DFT results

Within r²SCAN+rVV10, a short-circuited Pt(111)/wurtzite Al$_{0.67}$Sc$_{0.33}$N(0001)/Pt(111) capacitor (8 cation planes thick, ordered alloy with zigzag chains of the rarer cation, fcc Pt strained to fit the film, abrupt single-domain model, with Hf in place of all the outermost cations at its top interface, polarized toward the top interface) (remark: not checked against measurements) is found to have a film-center-to-bulk ratio of out-of-plane polarization of 95 %.